Task: estimate the r2SCAN+U result for CdCl2-type nickel dioxide.
Answer: G-modulus 44 GPa and elastic modulus (E) 108 GPa

Task: estimate the perturbation theory (r2SCAN) result for GeAsSe (Pnna, no. 52).
Answer: high-frequency dielectric constant used as input to AMSET 8.7

Task: estimate the r2SCAN+rVV10 result for TiMo2Te6 (C2/m, no. 12).
Answer: magnetization M 0.00 Bohr magnetons per atom

Q: What does derived from perturbation theory for the dielectric response (r2SCAN) give for LiBiTe2 (Fdd2, no. 43)?
A: The greatest of the three principal refractive indices is 5.13 and the average Bi BEC is 6.46 e.